Calculated properties

When Cd4SeSTe2 (Pm) is calculated with PET-MAD-S 1.6 (machine-learned potential), the Cd2STe–Cd2SeTe mixing energy (P3m1 endmembers as reference) is 0.162 meV per atom.
We ran LAK on Cd6SeS2Te3 (P31m, #157) (remark: doubtful: it includes the strain energy of another functional's geometry) and found that its Cd2STe–Cd2SeTe mixing energy (P3m1 endmembers as reference) is -0.799 meV per atom.